H_i in the interface region of Al2O3 on In-terminated InAs(001), 0.9 Å into the amorphous Al2O3 from interface 2, the lower cation-terminated (001) face of InAs against Al2O3, bonded to 1 O at charge +1, bonded to 1 Al at charge -1; TASK (remark: one site in one model; one charge is only metastable; includes a wider rearrangement of the stack; not converged with the cell's size; its depth differs with its charge; the same calculation in HSE06 missed its lab check); ε(+1/-1) − E_VBM, InAs: 1.22 eV
As on In's site near the interface of HfO2 on In-terminated InAs(001), 3.5 Å into the InAs from interface 2, the lower cation-terminated (001) face of InAs against HfO2, at a site bonded to 4 As; HISS (remark: one site in one model; one charge is only metastable; the same calculation in HSE06 missed its lab check); ε(+2/+1) − E_VBM, InAs: 0.70 eV; ε(+2/0) − E_VBM, InAs: 0.65 eV; ε(+1/0) − E_VBM, InAs: 0.59 eV